At the r2SCAN ΔSCF level, a Ga atom (neighbours O at 1.83, 1.86, 1.88 and 1.95 Å; nearest metal Ga at 2.96 Å; 2.15 Å from the defect) at an O vacancy (charge +2; the missing O was bonded to 1 In, 2 Ga and 1 Zn; nearest metals Ga at 2.1 Å, In at 2.2 Å, Ga at 2.3 Å, Zn at 2.4 Å and Ga at 3.6 Å) in InGaZnO$_4$ quenched into the amorphous state at 270 K ps⁻¹ (remark: not checked against measurements; a learned potential made the glass; without the cell's charged background, about 0.2 eV higher per unit of positive charge) shows a core-level Ga 2p binding-energy shift (relative to its element's mean in the defect-free film) of 0.93 eV.